Compound; Symmetry; System; Method; Remark; Result; experiment
monoclinic indium gallium aluminum arsenide (InGaAlAs3); Cc, No. 9; -; GFN1-xTB (tight binding); without LO-TO splitting; ω_max(Γ) 378 cm-1; -
triclinic Cd2Mg4TeSe5; P1, No. 1; +2% uniaxial deformation along [001], cell otherwise fixed; MACE-MPA-0 (machine-learned potential); -; "strain-induced change in total energy 2.432 meV per atom; uniaxial stress (+ tensile, − compressive) 1.317 GPa"; -
cubic YZrCu2 intermetallic; Fm-3m, No. 225; -; AM05; -; "electronic density of states near the Fermi level (within about 0.2 eV) 1.371 states/eV per atom; average Fermi velocity 2.502 10⁵ m/s; largest local spin magnetic moment μ_spin 0.000 μ_B"; -
ScIn3O6; Pmn21; -; vdW-DF2; -; formation energy -2.1 eV atom⁻¹; -
Al4Se3S; Cm; -; r2SCAN+D4; doubtful; electron band mass 0.48 m₀; -
3R-CuScO2; -; -; DFT-r2SCAN; -; "a-axis length 3.216 Å; unit cell dimension c 17.03 Å; density 4.589 g/cm³; avg. NN distance rNN 1.895 Å; shortest center-to-vertex distance in the O coordination polyhedron 1.822 Å; longest O bond length in the first coordination shell 1.822 Å"; a = 3.22, c = 17.099 Å (delafossite)
tetragonal Cu2BeSiS4; I-42m, No. 121; +2% (100) biaxial strain; r2SCAN+D4; -; "strain-induced change in total energy 4.984 meV per atom; half-trace of the in-plane stress tensor (compression negative) 2.390 GPa"; -
triclinic Pt2In intermetallic; P-1, No. 2; -; SevenNet-0 (machine-learned potential); -; volume 17 Å^3/atom; -